First-principles data

Formula & Case & Theory & R(Ge-H) in the transition-state geometry, new bond [Å] & Transition-state interatomic distance of the Ge–Ge bond broken in the reaction [Å] & TS bond length of the Ge–H bond that is cleaved [Å] & Lower bound on the imaginary mode frequency at the first-order saddle point [cm⁻¹] \\
\hline
H-covered Si(110) surface, apart from the reacting sites & reaction Ge2H5* → GeH* + GeH4(g) (elimination from an adsorbed fragment; the group's GeH3 leaves with one of its own H atoms) at two bonded surface atoms (Si-Ge2H5 and Si-H), in-plane supercell area 1.25 nm² & r2SCAN+rVV10 & 1.87 & 2.53 & 1.71 & 355 \\